Task: estimate the r2SCAN meta-GGA result for intermetallic SrCa₃Pt in Cmmm.
Answer: bulk modulus 24 GPa

Q: What does GW (G0W0@HSE06) give for HgCdTeSe in R3m (start: HSE06)?
A: The theoretical band gap is 0.71 eV.

Q: What does r2SCAN meta-GGA give for the (10-10) surface of Sc2InS in P63/mmc (remark: on (10−10), N next to Sc, H to In and Sc)?
A: The energy of NH3's fragments side by side in r2SCAN is -1.59 eV.

Task: estimate the an optimally tuned hybrid with spin-orbit coupling result for SrCaLaBiO₆ in Pc.
Answer: theoretical band gap 4.52 eV

Q: What does G0W0@r2SCAN (with r2SCAN's spin-orbit coupling added) give for RbSb in P21/c?
A: The theoretical least direct gap by G0W0 with spin-orbit coupling is 1.52 eV and the theoretical excess of the least direct gap over the band gap by G0W0 with spin-orbit coupling is 0.03 eV.

Q: What does r2SCAN meta-GGA give for Cu₃O₂ (copper oxide) in R3̄m?
A: The largest atomic moment is 0.25 μB, the magnetisation is 0.18 T, the size of the spin polarisation at Fermi level is 16 % and the lead of parallel spins over the best other order is 13 meV per magnetic atom.

Task: estimate the r2SCAN meta-GGA result for K3Au4 in Cmcm.
Answer: net moment 0.00 μB per atom

Q: What does r2SCAN meta-GGA give for Rb2Pd3PtO6 in R-3m?
A: The volume is 17.8 Å³ per atom.

Task: estimate the r2SCAN meta-GGA result for SrCoO₂ (strontium cobalt oxide) in Cmcm.
Answer: volume 13.7 Å³ per atom

Q: What does r2SCAN meta-GGA give for Mo₂OsB₂ (molybdenum osmium boride) in P4/mbm?
A: The density is 12.08 g/cm³, the energy above competing phases is 155 meV/atom, the cohesive energy is 6.59 eV/atom and the states at Fermi level is 0.46 per eV per atom.

Task: estimate the r2SCAN meta-GGA result for Gd7ScNb8O32 in C2.
Answer: shear modulus 59 GPa and Young's modulus 155 GPa

Task: estimate the the study of a defect (r2SCAN, against HSE06's band edges) result for a C interstitial (Cᵢ) in MgSiO₃ in Pbcn.
Answer: defect's formation energy in mid-gap, under the growth that favours it 5.81 eV and interstitial's formation energy in mid-gap, from its element 5.81 eV